Simulation summary

- tetragonal BaSc₂AgZn [I4mm, #107]: HSE bulk modulus 38 GPa